TlZn3GaO6 (space group R3m) was studied in DFT-HSE06, where its theoretical band gap equals 2.03 eV.
Within DFT-HSE06, ordered Sn0.75Ge0.25O2 (space group Immm, #71) is found to have a theoretical band gap of 2.84 eV.
NiVO4 (space group C2/m, #12) was studied in r2SCANh, where its theoretical band gap equals 0.70 eV.
Sc8MoSi7O28 (space group Cm, #8) was studied in r2SCAN0, where its theoretical band gap equals 4.16 eV.
Within DFT-r2SCAN, Zr2Co2Pb (space group Cmmm) is found to have a theoretical band gap of 0.00 eV.
Within DD-RSH-CAM with spin-orbit coupling, SrWO4 (space group P2_1/c, #14) is found to have a theoretical band gap of 7.06 eV.
Within an optimally tuned hybrid, C2H2N6 (space group P2_1/c, #14) is found to have a theoretical band gap of 6.00 eV.
Within DFT-HSE06, TiNbN2 (space group P6_3/mmc, #194) is found to have a theoretical band gap of 0.00 eV.